First-principles data

trigonal InAuNiSn (No. 156) by r²SCAN -> unit cell dimension a 4.152 Å, cell length c 5.237 Å, mass per unit volume 10.39 g/cm^3, average nearest-neighbor distance 2.625 Å
cubic Rb₂NaMgF₆ (No. 225) by r²SCAN -> unit cell dimension a 8.457 Å, mass per unit volume 3.648 g/cm^3, average nearest-neighbor distance 2.205 Å
orthorhombic CaZr₂TeO₈ (No. 65) by HSE -> unit cell dimension a 6.743 Å, cell parameter along the b axis 6.876 Å, cell length c 6.586 Å, mass per unit volume 5.200 g/cm^3, average nearest-neighbor distance 1.980 Å
SrMgAuSi2 (F222) by r²SCAN -> unit cell dimension a 6.125 Å, cell parameter along the b axis 6.134 Å, cell length c 10.89 Å, mass per unit volume 5.927 g/cm^3, average nearest-neighbor distance 2.665 Å, mean nearest-neighbour (NN) distance of silicon for a coordination number of 5 2.600 Å
tetragonal CsSrH₂F (No. 123), at p = 1 GPa by r²SCAN -> unit cell dimension a 4.772 Å, cell length c 4.739 Å, mass per unit volume 3.717 g/cm^3, average nearest-neighbor distance 2.575 Å, shortest center-to-vertex distance in the H coordination polyhedron 2.386 Å, longest H bond length in the first coordination shell 2.386 Å
1T-TaS₂ by r²SCAN+D3(BJ) -> unit cell dimension a 3.363 Å, cell length c 5.926 Å, mass per unit volume 7.012 g/cm^3, average nearest-neighbor distance 2.464 Å, shortest center-to-vertex distance in the S coordination polyhedron 2.464 Å, longest S bond length in the first coordination shell 2.464 Å; vs experimental value: a = 3.36, c = 5.9 Å (octahedral coordination), density = 7.1 g/cm³ (1s, pycnometry)
rhombohedral LuBiO₃ (No. 148), at p = 2 GPa by r²SCAN -> unit cell dimension a 5.903 Å, cell length c 14.47 Å, mass per unit volume 9.857 g/cm^3, average nearest-neighbor distance 2.196 Å, shortest center-to-vertex distance in the Lu coordination polyhedron 2.180 Å, longest Lu bond length in the first coordination shell 2.291 Å
ThSi2-type YSi2 (I41/amd) by r²SCAN -> unit cell dimension a 3.977 Å, cell length c 14.55 Å, mass per unit volume 4.187 g/cm^3, average nearest-neighbor distance 2.582 Å, shortest center-to-vertex distance in the Si coordination polyhedron 2.345 Å, longest Si bond length in the first coordination shell 2.396 Å; vs experimental value: a = 4.04, c = 13.42 Å (alpha-ThSi2 type), density = 4.39 g/cm³ (tetragonal, theoretical density)
tetragonal CaMg₂NSb (No. 123) by r²SCAN -> unit cell dimension a 4.389 Å, cell length c 4.828 Å, mass per unit volume 4.008 g/cm^3, average nearest-neighbor distance 2.420 Å
monoclinic MgZnPbSnS₄ (No. 10), uniaxial [010] strain of -1.2% by r²SCAN -> unit cell dimension a 6.757 Å, cell parameter along the b axis 3.824 Å, cell length c 6.912 Å, mass per unit volume 5.352 g/cm^3, average nearest-neighbor distance 2.681 Å, shortest center-to-vertex distance in the Pb coordination polyhedron 2.938 Å
CrB-type WB, uniaxial [010] strain of +1.2% by r²SCAN -> unit cell dimension a 3.150 Å, cell parameter along the b axis 8.559 Å, cell length c 3.082 Å, mass per unit volume 15.56 g/cm^3, average nearest-neighbor distance 2.087 Å, shortest center-to-vertex distance in the B coordination polyhedron 1.857 Å; vs experimental value: WB (oC8, Cmcm): a = 3.19 Å (on the paper's own axes); unstrained WB (β, Cmcm): density = 16 g/cm³
Mg2SeTe (I-42d), +2.4% biaxial strain in the (001) plane by r²SCAN -> unit cell dimension a 6.359 Å, cell length c 11.95 Å, mass per unit volume 3.508 g/cm^3, average nearest-neighbor distance 2.653 Å, shortest center-to-vertex distance in the Se coordination polyhedron 2.603 Å, longest Se bond length in the first coordination shell 2.603 Å